## amorphous InGaZnO4 of low density (5.24 g/cm³), O atom (bonded to 1 In, 1 Ga and 2 Zn at 1.86 to 2.22 Å), defect-free, quenched sample 2
LAK on r2SCAN geometries results
remark: such values missed their lab check; a learned potential made the glass
NQCC C_Q for ¹⁷O: -3.46 MHz